Computed values

According to r2SCAN + spin-orbit coupling, electrons in InCl3 in C2/m has a Seebeck coefficient at 300 K and a carrier concentration of 1e+18 cm⁻³ of -416 uV/K, a Seebeck coefficient at 300 K and a carrier concentration of 1e+19 cm⁻³ of -225 uV/K, a Seebeck coefficient at 300 K and a carrier concentration of 1e+20 cm⁻³ of -77 uV/K and a Seebeck coefficient at 300 K and a carrier concentration of 1e+21 cm⁻³ of -50 uV/K.
At the HSE06 + spin-orbit coupling level, hole carriers in magnesium mercury selenide (MgHgSe2) in Pmn21 shows a Seebeck coefficient at 300 K and a carrier concentration of 1e+18 cm⁻³ of 443 uV/K, a Seebeck coefficient at 300 K and a carrier concentration of 1e+19 cm⁻³ of 253 uV/K, a Seebeck coefficient at 300 K and a carrier concentration of 1e+20 cm⁻³ of 106 uV/K and a Seebeck coefficient at 300 K and a carrier concentration of 1e+21 cm⁻³ of 37 uV/K.
At the r2SCAN + spin-orbit coupling level, hole carriers in La2O2(CO3) (lanthanum oxycarbonate) in C2/c shows a Seebeck coefficient at 300 K and a carrier concentration of 1e+18 cm⁻³ of 657 uV/K, a Seebeck coefficient at 300 K and a carrier concentration of 1e+19 cm⁻³ of 459 uV/K, a Seebeck coefficient at 300 K and a carrier concentration of 1e+20 cm⁻³ of 265 uV/K and a Seebeck coefficient at 300 K and a carrier concentration of 1e+21 cm⁻³ of 92 uV/K.
At the r2SCAN + spin-orbit coupling level, holes in Li3BN2 in P21/c shows a Seebeck coefficient at 300 K and a carrier concentration of 1e+18 cm⁻³ of 647 uV/K, a Seebeck coefficient at 300 K and a carrier concentration of 1e+19 cm⁻³ of 449 uV/K, a Seebeck coefficient at 300 K and a carrier concentration of 1e+20 cm⁻³ of 254 uV/K and a Seebeck coefficient at 300 K and a carrier concentration of 1e+21 cm⁻³ of 84 uV/K.
According to HSE06 + spin-orbit coupling, hole carriers in NbP2 (niobium diphosphide) in C2/m has a Seebeck coefficient at 300 K and a carrier concentration of 1e+18 cm⁻³ of 25 uV/K, a Seebeck coefficient at 300 K and a carrier concentration of 1e+19 cm⁻³ of 28 uV/K, a Seebeck coefficient at 300 K and a carrier concentration of 1e+20 cm⁻³ of 44 uV/K and a Seebeck coefficient at 300 K and a carrier concentration of 1e+21 cm⁻³ of 30 uV/K.
According to HSE06 + spin-orbit coupling, electron transport in BaPt(PO4)2 in C2/m has a Seebeck coefficient at 300 K and a carrier concentration of 1e+18 cm⁻³ of -692 uV/K, a Seebeck coefficient at 300 K and a carrier concentration of 1e+19 cm⁻³ of -494 uV/K, a Seebeck coefficient at 300 K and a carrier concentration of 1e+20 cm⁻³ of -298 uV/K and a Seebeck coefficient at 300 K and a carrier concentration of 1e+21 cm⁻³ of -116 uV/K.
At the HSE06 + spin-orbit coupling level, electron transport in NH4BeF3 (ammonium trifluoroberyllate) in P21/c shows a Seebeck coefficient at 300 K and a carrier concentration of 1e+18 cm⁻³ of -430 uV/K, a Seebeck coefficient at 300 K and a carrier concentration of 1e+19 cm⁻³ of -237 uV/K and a Seebeck coefficient at 300 K and a carrier concentration of 1e+20 cm⁻³ of -82 uV/K.
According to r2SCAN + spin-orbit coupling, hole carriers in lanthanum tin oxide (La2SnO5) in Pbam has a Seebeck coefficient at 300 K and a carrier concentration of 1e+18 cm⁻³ of 649 uV/K, a Seebeck coefficient at 300 K and a carrier concentration of 1e+19 cm⁻³ of 451 uV/K, a Seebeck coefficient at 300 K and a carrier concentration of 1e+20 cm⁻³ of 256 uV/K and a Seebeck coefficient at 300 K and a carrier concentration of 1e+21 cm⁻³ of 93 uV/K.